Computed values

Compound  Symmetry  Functional  Result
HfBa₂S₄  I4/mmm  HSE06  N_v*K* for holes (HSE06) 3.2; m_h* in the lightest direction (HSE06) 0.55 m₀; HSE06-calculated hole mass m_h along the highest-mass direction 1.60 m₀; smallest HSE06 direct gap between the top two valence bands near the band edge 0.02 eV; assured hole Fermi surface complexity factor (HSE06) 3.1; assured DOS mass m_d* for holes from HSE06 2.06 m₀
Cd₂OTe  I4̄2d  r2SCAN  shear modulus of elasticity 15 GPa; elastic modulus 41 GPa